Computed values

At the RPBE level, a periodically ordered alloy containing 1 B_Ga per 8 Ga lattice sites in GaN (P6_3mc) (hexagonal wurtzite, P3m1-symmetric Ga7BN8 cell with no net charge, stretched along [0001], free of lateral and shear stress) (remark: not checked against measurements; earlier instabilities weren't tested) shows a solute-induced relative change in the host's ideal strength in tension of -18.2 %.